First-principles data

The (11-20) surface of In3Ga2As2Sb3 in R3m (4.4 Å film) was studied in DFT (PBEsol), where its electron affinity (EA) equals 3.8 eV.

The (100) surface of MgNiO3 in Pnma (10.2 Å film) was studied in r2SCAN meta-GGA, where its electron affinity (EA) equals 6.4 eV.

Within HSE06 hybrid DFT, the TiVO4(110) surface in C2221 (4.6 Å film) is found to have an electron affinity (EA) of 5.0 eV.

Within TASK, the (110) surface of Ti2Pt2GaSb in I-42d (8.6 Å film) is found to have an electron affinity (EA) of 3.8 eV.

Within LAK, the Ba2TlPCl2(11-20) surface in P-6m2 (8.9 Å film) is found to have an electron affinity (EA) of 2.3 eV.

Within WC, a slab model of the (010) surface of SiS2 (about 12 Å thick, with Te for the outermost S) is found to have an electron affinity (EA) of 3.9 eV.

The (001) surface of MgS2 in Pa-3 (12.1 Å film) was studied in DFT (PBEsol), where its electron affinity (EA) equals 3.2 eV.

Within DFT-LDA, a free-standing 2D crystal of MnS2 in P-3m1 (1 layer) is found to have an electron affinity (EA) of 5.7 eV.

Within HISS, the Ga2BP3(11-20) surface in P3m1 (7.3 Å film) is found to have an electron affinity (EA) of 4.2 eV.

Within r2SCAN meta-GGA, the GaTaO4(010) surface in Pbcn (17.4 Å film) is found to have an electron affinity (EA) of 3.7 eV.

the Li2Ba2ZrS5(010) surface in C2/m (6.0 Å film) was studied in r2SCAN+rVV10, where its electron affinity (EA) equals 3.9 eV.

the Zn2ZrF8(001) surface in C2/m (12.8 Å film) was studied in optB86b-vdW, where its electron affinity (EA) equals 3.7 eV.